First-principles data

Compound  Space group  Case  Theory  Remark  Result  observed
MgY2S4  Cmc21  neutral S interstitial, 42-atom cell  HSEsol  -  calculated widest gap in the density of states around EF 2.242 eV; calculated gap between the highest occupied and lowest unoccupied levels 2.242 eV  undoped MgY2S4 (phase not stated): band gap = 2.38 eV (monoclinic)
intermetallic Ti2CoCuAl4  R-3m, #166  -  r²SCAN+rVV10  -  density of states within about 0.4 eV of the Fermi energy 0.754 states/eV per atom  -
intermetallic RhCo5Pt2  I4/mmm, #139  neutral Pt-on-Co antisite (next to 8 Co and 4 Pt), 32-atom supercell, referenced to the pure elements  r2SCAN  doubtful: it includes the strain energy of another functional's geometry  ΔEf 0.06 eV  -
Ru2O5 (ruthenium oxide)  C2/c, #15  C replacing O (site 3 of 3), on 1 of 20 sublattice sites  HSE12  -  density of states within about 0.4 eV of the Fermi energy 0.163 states/eV per atom  -